First-principles data

[r2SCAN meta-GGA] La3CuGe3 (space group Imm2, No. 44): magnetic moment = 0.00 μB per atom
[r2SCAN meta-GGA] HgCdO2 (space group I-42d, No. 122): magnetic moment = 0.00 μB per atom